First-principles data

Within r2SCAN+D3(BJ), In3Te4 (R-3m) (+0.8% uniaxial strain along [1-100]) is found to have a DOS within ~0.2 eV of E_F of 0.193 states/eV per atom, a ΔE vs. the undeformed cell of 0.382 meV per atom and a uniaxial stress σ (positive in tension) of 0.486 GPa. Within HSEsol, orthorhombic BiLa2Te (Cmme) is found to have a DOS within ~0.4 eV of E_F of 0.408 states/eV per atom. Ti4ZnRh (P4/nmm) (-1.5% uniaxial strain along [110]) was studied in r²SCAN, where its DOS within ~0.4 eV of E_F equals 0.639 states/eV per atom, its ΔE vs. the undeformed cell equals 1.915 meV per atom and its uniaxial stress σ (positive in tension) equals -2.242 GPa. hexagonal ZnSn2N (P6_3/mmc) was studied in LAK (remark: doubtful), where its DOS within ~0.2 eV of E_F equals 0.364 states/eV per atom.